Simulation summary

At the r2SCAN level, rhombohedral BeHg2S5Zn2 (No. 160) shows a V/N of 21 Å3/atom.